Simulation summary

At the r²SCAN level, cubic SrCaMgAl (space group F-43m) shows a real part of the dielectric function at 633 nm of -3.7 and an imaginary part of the dielectric function at 633 nm of 21.
At the r²SCAN level, orthorhombic UAl (space group Pmma) shows a real part of the dielectric function at 633 nm of -0.45 and an imaginary part of the dielectric function at 633 nm of 39.
At the r²SCAN level, Mg3InSn (space group P21/m) shows a real part of the dielectric function at 633 nm of -35 and an imaginary part of the dielectric function at 633 nm of 25.
According to r²SCAN, monoclinic Sc6AuP2Se3 (space group C2/m) has a real part of the dielectric function at 633 nm of 1.2 and an imaginary part of the dielectric function at 633 nm of 6.7.
At the r2SCAN+rVV10 level, monoclinic La6As2Te3S (space group C2/m) shows a real part of the dielectric function at 633 nm of 4.3 and an imaginary part of the dielectric function at 633 nm of 2.0.
At the r²SCAN level, tetragonal CaScAu2 (space group P4/mmm) shows a real part of the dielectric function at 633 nm of -2.6 and an imaginary part of the dielectric function at 633 nm of 4.3.
At the r²SCAN level, tetragonal ZrAgSn2 (space group P4/nmm) shows a real part of the dielectric function at 633 nm of -0.15 and an imaginary part of the dielectric function at 633 nm of 27.
According to r²SCAN, monoclinic Ni7Si3 (space group C2/m) has a real part of the dielectric function at 633 nm of -3.9 and an imaginary part of the dielectric function at 633 nm of 19.